DFT results

At the r2SCAN+rVV10 level, Tl2MnSnTe4 in I-42m shows a lowest optical phonon frequency of 25 1/cm.
At the r2SCAN+U+rVV10 level, Li7W5O16 in P1 shows a lowest optical phonon frequency of 45 1/cm.
According to r2SCAN+D4, Cu2SiSe3 in P31 has a lowest optical phonon frequency of 48 1/cm, a wavenumber of the highest vibrational mode at the Brillouin zone center with TO–LO splitting of 443 1/cm, a total bandwidth of hyperbolic dispersion of 50.5 1/cm and a wavenumber of the lowest infrared-active vibration of 289 1/cm.
According to r2SCAN+rVV10, InSiSe3 in R-3, No. 148 has a lowest optical phonon frequency of 52 1/cm and a wavenumber of the highest vibrational mode at the Brillouin zone center with TO–LO splitting of 539 1/cm.